Simulation summary

tetragonal TiLu$_{2}$MgO$_{6}$ [P4/mmm] | PW91 (remark: doubtful) | mean electron mass 0.57 electron masses
monoclinic CuSnSi$_{2}$O$_{6}$ [C2/c] | DFT (r2SCAN) | mean electron mass 3.60 electron masses
monoclinic CdPTe$_{3}$ [C2/m], +3.6% biaxial strain parallel to (001), zero out-of-plane strain | PBEsol+D3(BJ) (remark: doubtful: the gap is so narrow that the bands may be inverted) | mean electron mass 0.12 electron masses
rhombohedral Al$_{5}$PAs$_{2}$Sb$_{2}$ [R3m] | DFT-PBEsol | mean electron mass 0.35 electron masses
alpha-Ga4GeO8 [C2/m] | DFT (LDA) | mean electron mass 0.26 electron masses
orthorhombic Al$_{2}$GaAs$_{3}$ [Imm2], -3.6% [100] uniaxial strain | DFT (LDA) | mean electron mass 0.32 electron masses
BiAsO4 [I41/a], -1% biaxial strain in the (001) plane | AM05 | mean electron mass 0.56 electron masses
orthorhombic TaTiLaO$_{6}$ [Pna2$_{1}$], (001)-plane biaxial strain: -1.5% | DFT-PBE (remark: doubtful) | mean electron mass 1.82 electron masses
trigonal Cd$_{4}$SeTe$_{3}$ [P3m1], (0001)-plane biaxial strain: +1% | DFT (r2SCAN) | mean electron mass 0.10 electron masses
trigonal Al$_{2}$YLaO$_{6}$ [P$\bar{3}$m1] | DFT-PBE | mean electron mass 0.40 electron masses
Pb2HfTiO6 [P4mm] | TPSS (remark: doubtful) | mean electron mass 0.97 electron masses
tetragonal SnMgS$_{2}$ [P4/nmm], P = 6 GPa | optB88-vdW | mean electron mass 0.38 electron masses
ScGe2SbTe5 [P3m1], +2.4% biaxial strain in the (0001) plane | DFT (LDA) (remark: doubtful: the gap is so narrow that the bands may be inverted) | mean electron mass 0.40 electron masses
B5P3As2 [R3m], +3% biaxial strain in the (0001) plane, other dimensions held | DFT (LDA) | mean electron mass 0.34 electron masses
tin(II) selenide, nanosheet, biaxially strained in plane by -1% | GLLB-SC (remark: doubtful) | mean electron mass 0.12 electron masses
tetragonal HfZrPb$_{2}$O$_{6}$ [P4/mmm] | DFT-PBE (remark: doubtful) | mean electron mass 0.28 electron masses
GaAlInB5N8 [Pm], -0.75% biaxial strain in the (001) plane | revPBE | mean electron mass 0.81 electron masses
hexagonal Be$_{2}$HgS$_{3}$ [P6$_{3}$mc] | RPBE | mean electron mass 0.22 electron masses
tetragonal PbCdO$_{2}$ [P4mm], P = 1 GPa | vdW-DF-C09 | mean electron mass 0.56 electron masses
trigonal ZnPbSSe [P3m1] | PBEsol+U | mean electron mass 0.41 electron masses
orthorhombic Sn$_{2}$SbS$_{2}$Cl$_{3}$ [Cmc2$_{1}$] | rev-vdW-DF2 | mean electron mass 0.43 electron masses
Ba2ZrTiO6 [P4/mmm] | revPBE | mean electron mass 0.63 electron masses
monoclinic Mo$_{4}$SSe$_{7}$ [Pm], (001)-plane biaxial strain: +3% | r2SCAN+D3(BJ) | mean electron mass 0.63 electron masses
monoclinic AgSc$_{2}$KS$_{4}$ [P2/m], fixed KSc$_{2}$AgSe$_{4}$ cell | DFT-PBE (remark: doubtful) | mean electron mass 0.64 electron masses